First-principles data

compound	symmetry	functional	reflectance at 450 nm [%]	reflectance at 550 nm [%]	reflectance at 633 nm [%]	reflectance at 650 nm [%]
Y₄GaSiN	Cmcm	r2SCAN meta-GGA	39	42	49	50